First-principles data

Formula	Case	Functional	Mean Y-O bond length [Å]	Mean Y-N bond length [Å]	Shortest intermolecular F-H contact [Å]	Shortest intermolecular C-C contact [Å]	Shortest intermolecular F-C contact [Å]	Shortest intermolecular Y-C contact [Å]
solid Y(hfac)3(C4H6N2)2 (C4H6N2 has SMILES Cn1ccnc1)	molecular crystal, SG C2/c, 2 f.u./primitive cell, hypothetical packing from the Dy analog, disordered structure modeled as ordered	rev-vdW-DF2	2.353	2.456	2.34	3.37	3.12	4.37